Simulation summary

CaAu5Ga2 in Immm
functional: rev-vdW-DF2
remark: doubtful: it includes the strain energy of another functional's geometry
formation energy: -0.36 eV/atom

orthorhombic SnBe$_{3}$S$_{3}$Se in Pmm2
functional: PBEsol
formation energy: -0.68 eV/atom

tetragonal SrAuSn$_{3}$ in I4mm
functional: PBEsol
formation energy: -0.47 eV/atom

rhombohedral BiInS$_{3}$ in R3m
functional: RPA@r2SCAN
formation energy: -0.63 eV/atom